isolated Cu adatom on strained Ir(111) (in-plane εxx = εyy = −3%)
functional: r2SCAN+rVV10
distance to the nearest Ir atom (at its lowest site): 2.49 Å
height above the clean surface's outermost atom (at its lowest site): 1.98 Å
Bader charge (at its lowest site): 0.32 e
magnitude of its Hirshfeld spin moment (at its lowest site): 0.00 μB
energy in the hcp hollow less that in the fcc hollow: 0.037 eV

amorphous Si3N4 with areal densities of 4.3 × 10¹⁴ NH2/cm² and 4.3 × 10¹⁴ NH/cm², C atom (bonded to 3 H and N; C-N 1.46 Å) of intact adsorbed Hf(NMe2)4, surface coverage 0.86 nm⁻²
functional: r2SCAN ΔSCF on r2SCAN+rVV10 geometries
remark: not checked against measurements; one small patch, and a learned potential made the glass; the surface is metastable, as it has a lower form; a bond of the surface opens
core-level C 1s binding-energy shift (relative to C bonded to 3 H and N in gaseous Hf(NMe2)4): -1.73 eV
initial-state part of the C 1s shift (relative to C bonded to 3 H and N in gaseous Hf(NMe2)4): -0.64 eV
final-state (screening) part of the C 1s shift (relative to C bonded to 3 H and N in gaseous Hf(NMe2)4): -1.09 eV

adsorbed gold cluster of 4 atoms on clean TiN(100), most stable configuration found, no reaction with the surface
functional: PBEsol
remark: the same calculation in r2SCAN+rVV10 missed its lab check; a larger cell may hold a lower, longer shape
binding energy per atom against isolated adatoms (positive if bound): 0.32 eV
energy to detach one atom as an isolated adatom: 0.71 eV
energy per atom relative to the bulk metal: 0.83 eV
binding energy per atom against free atoms (positive if bound): 2.90 eV
energy to split into adsorbed clusters of 2 and 2 atoms: 1.00 eV

aqueous-phase reaction of In(OH)2(NHIn(OH)2(H2O))(H2O) with HCl to give In(OH)2(NH2)(H2O) and InCl(OH)2(H2O), undissociated solutes at 1 mol L⁻¹ in pure water, no explicit solvent molecules
functional: DLPNO-CCSD(T)/CBS//B3LYP-D4 plus ωB97M-V/SMD solvation
remark: checked against only a few measurements
Gibbs energy of reaction at 25 °C: -95.9 kJ/mol

Ga2O3 in the amorphous phase, Ga atom (neighbours O at 1.86, 1.86, 1.89 and 1.90 Å; nearest metal Ga at 2.90 Å; 2.35 Å from the defect) at interstitial H (charge 0; as a hydroxyl; nearest metals Ga at 2.4 Å, Ga at 2.6 Å, Ga at 2.6 Å, Ga at 3.2 Å and Ga at 3.2 Å)
functional: HSE06 on r2SCAN geometries
remark: not checked against measurements; a learned potential made the glass; this method's Ga and In couplings were 30 to 70% too small in two measured radicals; the isotropic part lacks core polarization; this form is never the stable one in HSE06
isotropic ⁶⁹Ga hyperfine coupling: 67.7 MHz
principal ⁶⁹Ga hyperfine value (smallest in size): 65.0 MHz
principal ⁶⁹Ga hyperfine value (middle in size): 65.9 MHz
principal ⁶⁹Ga hyperfine value (largest in size): 72.1 MHz

cubic diamond (C), vacancy (VC), spin state with total moment 2 μB for defect charge 0 and 3 μB for defect charge -1, metastable form of the defect at charge 0
functional: HISS
mass-weighted displacement ΔQ between the charge states (0/-1): 0.39 amu^½ Å
largest displacement of an atom between the charge states (0/-1): 0.05 Å

InGaZnO4 in the amorphous phase, O atom (bonded to 4 Zn at 1.91 to 2.07 Å), melt-quench model no. 6, without defects
functional: r2SCAN
remark: such values missed their lab check; a learned potential made the glass
quadrupole coupling C_Q of ¹⁷O: 2.79 MHz
field-gradient asymmetry η: 0.79

m-HfO2, Zr–H complex (Zr_{Hf}–H_{i}), spin state with total moment 1 μB for defect charge 0 and 0 μB for defect charge -1, metastable form of the defect at charge -1
functional: DD-r2SCAN
remark: one charge is never the lowest (negative U); a lower electronic state was found; such values missed their lab check
relaxation energy (charge 0, from the geometry of charge -1): 0.87 eV
Huang Rhys factor (charge 0, from the geometry of charge -1): 23
effective phonon energy (charge 0, along the 0/-1 configuration coordinate): 29 meV
relaxation energy (charge -1, from the geometry of charge 0): 0.70 eV
Huang Rhys factor (charge -1, from the geometry of charge 0): 17
effective phonon energy (charge -1, along the 0/-1 configuration coordinate): 30 meV